Q: What does transition-state theory on r2SCAN+rVV10 give for the reaction O-H* + ZrCp(NMe2)3 → O-Zr(C5H5)(NMe2)2* + HNMe2 (ZrCp(NMe2)3 = (cyclopentadienyl)tris(dimethylamido)zirconium) at a full inhibitor layer of butanethiol (bound by BuSH + OH* → C4H9S* + H2O; 3.3 per nm²) on amorphous HfO2 with 6.7 OH per nm² (1.19 nm² cell, gas at 10 Pa) (remark: not checked against measurements; a surface atom is drawn up, over an unknown barrier; from a constrained structure, not a true saddle; one patch of a glass that a learned potential made; with estimated vibrations)?
A: The log10 of the prefactor of the reaction from the adsorbed state in s⁻¹ at 250 °C is 9.7 and the log10(k/s⁻¹) from the adsorbed state at 250 °C is -6.0.

Task: estimate the transition-state theory on r2SCAN+rVV10 result for the reaction Ru(chd)(CO)3 → Ru(chd)(CO)2* + CO* (Ru(chd)(CO)3 = tricarbonyl(1,3-cyclohexadiene)ruthenium) on disordered RuO2 layer on Ru(0001), with 3.8 OH per nm² (a model of ruthenium's native oxide) (1.57 nm² cell, gas at 10 Pa) (remark: this method missed its lab check on sticking probabilities; a lower, reacted state exists; one patch of a glass that a learned potential made; with estimated vibrations).
Answer: log10 of the prefactor of the reaction from the adsorbed state in s⁻¹ at 250 °C 11.7 and log10(k/s⁻¹) from the adsorbed state at 250 °C 3.4